At the PBEsol level, In2Ga3P5 (Cm, no. 8) (+1.2% uniaxial deformation along [010]) shows an atomic volume of 22.2 A^3/atom. At the HSEsol level, Zr3TiS8 (R-3m, no. 166) (at 1 GPa) shows a calculated band gap Eg of 1.02 eV. According to PBEsol, Pt5Ni2Ge4 (P3m1) has a D(E) averaged from about 0.4 eV below to about 0.4 eV above EF of 0.397 states/eV per atom. At the PBEsol+U level, ReMo3O12 (Im-3m, no. 229) (remark: without LO-TO splitting) shows a highest Γ-point phonon frequency of 959 cm^-1. According to PBEsol, RuCo3Ni3 (R3m, no. 160) (+0.75% equibiaxial strain in (0001)) has a D(E) averaged from about 0.2 eV below to about 0.2 eV above EF of 1.366 states/eV per atom, a spin polarisation in the vicinity of the Fermi level of -53.07 %, a maximum spin magnetic moment on a single atom of 1.724 Bohr magnetons, an E(ε) − E(0) of 2.088 meV per atom and a ⟨σ∥⟩ (tension positive) of 3.869 GPa. According to r2SCAN+D3(BJ), Hf5Se9Te (P3m1, no. 156) (+1% equibiaxial strain in (0001)) has an out-of-plane strain ε⊥ for the (0001) orientation of -0.457 %. At the LDA level, Ti2FeIr2PdTl2 (P-4m2, no. 115) (in the Ti2FeIr2PdAl2 lattice) shows a D(E) averaged from about 0.2 eV below to about 0.2 eV above EF of 0.620 states/eV per atom, a spin polarisation in the vicinity of the Fermi level of 6.67 % and a maximum spin magnetic moment on a single atom of 0.455 Bohr magnetons. According to HSE06, Na2HgGeS4 (I-42m, no. 121) has an atomic volume of 25.3 A^3/atom. According to r2SCAN, In8As7Sb (P-4m2) (+2.4% biaxial strain in the (001) plane) has an E(ε) − E(0) of 6.920 meV per atom and a ⟨σ∥⟩ (tension positive) of 1.606 GPa. According to r2SCAN, MgTl2CdF6 (P4/mmm, no. 123) (at 12 GPa) (remark: doubtful) has a harmonic average of the effective mass of holes over crystal directions of 0.824 m₀. At the MACE-MPA-0 (machine-learned potential) level, CaRuO4 (I41/amd) (-3% biaxial strain in the (001) plane) shows an E(ε) − E(0) of 10.49 meV per atom and a ⟨σ∥⟩ (tension positive) of -3.917 GPa. At the SevenNet-l3i5 (machine-learned potential) level, Zr3Fe2Ni (I4/mmm, no. 139) shows an atomic volume of 16.3 A^3/atom. At the rev-vdW-DF2 level, AgAuCu3In (P-3m1, no. 164) (P-3m1 configuration, 0% heteroatomic pairs) (remark: doubtful: it includes the strain energy of another functional's geometry) shows a total energy with respect to the P3m1-ordered phase of 22.95 meV per atom. According to vdW-DF-cx, Fe2InSi (P4/mmm) (no spin) has a calculated band gap Eg of 0.00 eV. According to r2SCAN, Sn8GePb7 (P-4) (-2.4% biaxial strain in the (110) plane) has a calculated band gap Eg of 0.00 eV. According to r2SCAN+rVV10, VMnSe5 (P2_1/m, no. 11) has an average of the 8 shortest interatomic distances from the V site of 2.613 angstrom.